Simulation summary

With DFT-r2SCAN, we obtain for the (110) surface of PrFe2GeC (space group Cmcm) a surface energy per unit area of 1.82 J/m². With r²SCAN+U, we obtain for the (112) face of Cu3Nb2O8 (space group P-1, no. 2) a surface energy per unit area of 0.81 J/m². With r²SCAN+rVV10, we obtain for the (101) surface of Pb2AuI7 (space group P-1) a surface energy per unit area of 0.23 J/m². With DFT-r2SCAN, we obtain for the (01-13) face of dizirconium carbide (space group P-3m1, no. 164) a surface energy per unit area of 1.82 J/m².